Task: estimate the PBE0-D3(BJ) result for the gas-phase reaction Si(NMe2)2 → Si(NMe2) + NMe2.
Answer: Si-N distance to the leaving ligand in the reactant 1.730 Å, total Wiberg-Mayer bond order to the leaving ligand 1.05, relaxed force constant of the bond that breaks 393 N/m, Bader charge on the leaving ligand in the reactant -0.76 e and electronic dissociation energy to unrelaxed fragments 352 kJ/mol